- Co2FeSi (space group P4/mmm): r²SCAN absorption cross section per unit volume of a small sphere in water from 400 to 700 nm 12 μm²/μm³, absorption cross section per unit volume of a small sphere in water from 700 to 1350 nm 7.1 μm²/μm³